Computed values

Task: estimate the r2SCAN result for the Ni-Ag-Al compound NiAg$_6$Al (P4/mmm).
Answer: formation energy 0.09 eV/atom

Task: estimate the PBEsol result for the hafnium nickel oxide Hf$_3$NiO (Cmcm).
Answer: formation energy -1.34 eV/atom

Q: What does HSE06 give for WMoSi$_2$C$_4$ (P3m1) (remark: doubtful: it includes the strain energy of another functional's geometry)?
A: The formation energy is 0.23 eV/atom.

Task: estimate the PET-OMat-S (machine-learned potential) result for the Zr-Ti-Ag compound Zr$_2$Ti$_2$Ag (Cmmm).
Answer: formation energy 0.00 eV/atom

Q: What does LAK give for the rubidium tantalum bromide Rb$_2$TaBr$_6$ (Fm-3m) (remark: doubtful: it includes the strain energy of another functional's geometry)?
A: The formation energy is -1.65 eV/atom.

Task: estimate the vdW-DF-cx result for the Zr-Ir-Pt compound ZrIr$_2$Pt (P4/mmm).
Answer: formation energy -0.86 eV/atom

Task: estimate the r2SCAN+D3(BJ) result for C$_6$H$_6$O$_4$ (P2$_1$) (remark: doubtful: the cell isn't fully relaxed).
Answer: formation energy -0.49 eV/atom

Q: What does r2SCAN give for the La-Ga-Pb compound La$_6$GaPb$_2$ (Amm2)?
A: The formation energy is -0.60 eV/atom.